Simulation summary

Hf substituting for Ta (6-fold site) in ZrTa2 (P63/mmc) (1 in 24) was studied in DFT (PBEsol), where its DOS within ~0.4 eV of EF equals 1.349 states/eV per atom.
Within r²SCAN+SOC, a (100)-oriented surface of SrHfPt (P4/nmm) (9.3 Å film) is found to have a DOS within ~0.2 eV of EF of 1.192 states/eV per atom.
The neutral Pt vacancy in RhPt2B (Pmmn) (32-atom cell) was studied in r2SCAN meta-GGA, where its maximum displacement of a host atom from its unrelaxed position equals 0.177 angstrom.
SrYCuSTe2 (Cmcm) was studied in MVS, where its me* equals 0.45 m0.
Nb2TiVS5O3 (Cm) was studied in HSE06 hybrid DFT, where its DOS within ~0.4 eV of EF equals 0.117 states/eV per atom, its electron spin polarization in an energy window around EF equals 6.14 % and its highest spin magnetic moment among all atomic sites equals 1.580 μ_B.
Within AM05, the neutral O interstitial in TaRuPt2 (P4/mmm) (32-atom cell) is found to have a DOS within ~0.4 eV of EF of 0.587 states/eV per atom.
NaMg2AlS4 (I-42m) was studied in DFT (PBEsol), where its formation enthalpy equals -1.30 eV atom⁻¹.
The (100) surface of Ca2PtO4 (Pbam) (8.6 Å film) was studied in DFT (PBEsol), where its VBM depth below vacuum equals 4.12 eV.
A (010)-oriented surface of Pb3SnSSe3 (Cm) (10.6 Å film) was studied in r2SCAN meta-GGA, where its surface energy equals 0.36 J/m2.
KBaSb (P63/mmc) was studied in AM05, where its reciprocal of the direction-averaged inverse hole effective mass equals 0.147 m0, its VRH shear modulus G equals 13.96 GPa, its polycrystalline Young's modulus (Hill) equals 35.29 GPa, its elastic modulus C11 equals 44.18 GPa and its elastic modulus C12 equals 24.92 GPa.
A neutral Sc-on-Al antisite in Sc2Pt3Al (R-3m) (24-atom cell) was studied in r²SCAN+rVV10, where its DOS within ~0.4 eV of EF equals 0.530 states/eV per atom.
A substitutional Cu impurity at the Hg site in Ag2HgGeSe2Te2 (C2) (1 in 4) was studied in HSE06 hybrid DFT, where its substitutional energy equals 0.65 eV.
RaSr2S3 (P-3m1) was studied in r2SCAN meta-GGA, where its formation enthalpy equals -2.40 eV atom⁻¹.
Within HISS, a (100)-oriented surface of Sc4CNO2 (I4/mmm) (6.7 Å film) (remark: doubtful: it includes the strain energy of another functional's geometry) is found to have a surface energy of 1.27 J/m2.
Within WC, a (010)-oriented surface of MgCdZn3Te5 (Cm) (6.6 Å film) (remark: doubtful: it includes the strain energy of another functional's geometry) is found to have a surface energy of 0.36 J/m2.
A (0001)-oriented surface of Fe3As (P63/mmc) (4.2 Å film) was studied in MACE-MPA-0 (machine-learned potential), where its surface energy equals 1.15 J/m2.
Within HSE06 hybrid DFT, the (001) surface of HfO2 (C2/m) (8.1 Å film) is found to have a surface energy of 1.42 J/m2.
A substitutional C impurity at the N site (site 3 of 8) in ordered In0.5Al0.5N (Pm) (1 in 16) was studied in DD-PBE0, where its calculated E_LUMO − E_HOMO equals 1.082 eV, its total spin moment ms of the cell equals 1 μ_B and its highest spin magnetic moment among all atomic sites equals 0.295 μ_B.
ordered Ge0.5Si0.5O2 (Cc) was studied in rigid-ion Morse (force field), where its atomic volume equals 15.1 Å³/atom.
Within r2SCAN meta-GGA, a (100)-oriented surface of Au8Ga3Sn2 (C2/m) (6.7 Å film) is found to have a calculated E_gap of 0.00 eV.
Within DFT (PBEsol), the (101) surface of Mg2TiAu3 (P4/mmm) (9.1 Å film) is found to have a DOS within ~0.2 eV of EF of 0.641 states/eV per atom and a highest spin magnetic moment among all atomic sites of 0.027 μ_B.
Hf3TiSe5Te3 (P3m1) was studied in rev-vdW-DF2, where its DOS within ~0.4 eV of EF equals 0.315 states/eV per atom.
A (11-20)-oriented surface of YGaGe (P3m1) (6.2 Å film) was studied in HISS (remark: doubtful: the cell's symmetry or starting geometry may have kept it from a lower structure), where its E_vac − EF equals 4.25 eV.
A substitutional Y impurity at the Pu site in NaCl-type PuTe (1 in 16) was studied in DFT (PBEsol), where its unit cell dimension a equals 6.167 angstrom, its mean dopant-site bond length (CN = 6) equals 3.071 angstrom and its relative change in volume per atom equals -0.249 %.